Simulation summary

F/NH-terminated β-Si3N4(0001) (6.0 F/nm², 6.0 NH/nm²), etch step (*N)SiF3 + HF(g) + NH3(g) → *NH + NH3(g) + SiF4(g) (HF breaking the last Si-N back bond, with NH3 as the proton's relay; once the site has reacted with 2 HF), 1.50 nm² cell; r2SCAN+rVV10; zero-point correction to the activation barrier (from an intermediate): -0.12 eV; ZPE correction to the transition-state energy relative to the separated reactants: 0.13 eV; ZPE correction to the coadsorption energy of both molecules before reaction: 0.15 eV; zero-point contribution to ΔE_rxn from separated reactants to separated products: 0.08 eV
α-cristobalite SiO2(101) with 4.9 single silanols per nm², reaction Ge-O-H* + ZnEt2 → Ge-O-ZnEt* + C2H6 (next cycle's ligand exchange; following O-H* + GeCl4 → O-GeCl3* + HCl and then O-GeCl3* + H2O → O-GeCl2(OH)* + HCl and then O-GeCl2(OH)* + H2O → O-GeCl(OH)2* + HCl and then O-GeCl(OH)2* + H2O → O-Ge(OH)3* + HCl; the grafted Ge is bonded to one O of the surface), 1.63 nm² cell; r2SCAN+rVV10; ZPE(TS) − ZPE(adsorbed reactants): -0.13 eV; zero-point energy correction to the transition-state energy relative to the separated reactants: -0.10 eV; zero-point energy correction to the adsorption energy before reaction: 0.03 eV